Calculated properties

HISS gives Cu2ScInS3Te in P1, no. 1 (remark: doubtful: the cell and its end members may not have kept one structure) an energy of mixing from Cu2In2S3Te and Cu2Sc2S3Te in the C2 structure of 35.98 meV/atom.